gas-phase insertion pathway from YCl₃ + SiH₂ to Y(SiH₂Cl)Cl₂ by PW6B95-D3(BJ)//ωB97X-D3(BJ) (remark: the same calculation in ωB97M-V missed its lab check on transition metals' reaction enthalpies; the bond is only partly broken in the product) => ΔH_rxn at 298 K -168.0 kJ/mol
gas-phase ligand exchange between MoI₄ and SiH₂Cl₂ to form MoClI₃ and SiH₂ClI by r2SCAN-D4//ωB97X-D3(BJ) (remark: not checked against measurements) => ΔH_rxn at 298 K 23.4 kJ/mol
gas-phase reaction CHCCHCHCCH → CHCCHCCCH + H by rev-vdW-DF2//PBE0-D3(BJ) => enthalpy of reaction at 298 K 406.1 kJ/mol
gas-phase reaction Co(iPr-amd)2 → Co(iPr-amd) + iPr-amd, iPr-amd: N,N'-diisopropylacetamidinate by ωB97M(2)//PBE0-D3(BJ) (remark: not checked against measurements) => enthalpy of reaction at 298 K 404.3 kJ/mol
SiCl(CH₃)₃ + SiH₃N(CH₃)₂ → SiCl(CH₃)₂(N(CH₃)₂) + SiH₃CH₃ (ligand exchange, gas phase) by PBE0-D3(BJ)//ωB97X-D3(BJ) (remark: not checked against measurements) => ΔH_rxn at 298 K -15.1 kJ/mol
the gas-phase ligand exchange AlF3 + BCl3 → AlClF2 + BCl2F by ωB97M-V//ωB97X-D3(BJ) (remark: not checked against measurements) => ΔH_rxn at 298 K -39.2 kJ/mol, Gibbs free energy change for the reaction at 100 °C and 1 bar -46.3 kJ/mol, Gibbs free energy change for the reaction at 200 °C and 1 bar -48.1 kJ/mol, Gibbs free energy change for the reaction at 300 °C and 1 bar -50.0 kJ/mol, Gibbs free energy change for the reaction at 400 °C and 1 bar -51.8 kJ/mol
gas-phase reaction Sn(tBu)(NMe2)3 + H2O → Sn(NMe2)3(OH) + isobutane by CCSD(T)//PBE0-D3(BJ) (remark: not checked against measurements) => enthalpy of reaction at 298 K -46.5 kJ/mol
gas-phase reaction Zn(C2H5)(acac) → Zn(C2H5)(CH3) + CH3C(O)CHCO, acac: acetylacetonate by PBE0-D3(BJ) (remark: not checked against measurements) => enthalpy of reaction at 298 K 231.0 kJ/mol, reaction entropy change, ΔSr, at 298 K and 1 bar 203 J/(mol K)
gas-phase protolysis Rh(acac)(cod) + HCl → Rh(cod)Cl + Hacac, Hacac: acetylacetone (enol), acac: acetylacetonate, cod: 1,5-cyclooctadiene by r2SCAN-D4//ωB97X-D3(BJ) (remark: the same calculation in ωB97M-V missed its lab check on transition metals' reaction enthalpies) => ΔH_rxn at 298 K 51.3 kJ/mol
the gas-phase reaction MoO2Cl2 + C6H5OH → MoO(OC6H5)(OH)Cl2, second reactant: a molecular model of a phenolic hydroxyl; surface modeled: an oxidised carbon mask, or a resist by PBE0-D3(BJ)//ωB97X-D3(BJ) (remark: not checked against measurements) => ΔH_rxn at 298 K -26.7 kJ/mol
gas-phase reaction HfCl3(NHEt) → HfHCl3 + HN=CHMe by r2SCAN-D4//PBE0-D3(BJ) (remark: not checked against measurements) => enthalpy of reaction at 298 K 226.1 kJ/mol
gas-phase reaction Al(CH3CH(CH2)CH3)2(acac) → AlH(CH3CH(CH2)CH3)(acac) + CH3C(CH2)CH3, acac: acetylacetonate by PBE0-D3(BJ) (remark: the same calculation in ωB97M-V missed its lab check) => enthalpy of reaction at 298 K 113.7 kJ/mol, reaction entropy change, ΔSr, at 298 K and 1 bar 187 J/(mol K)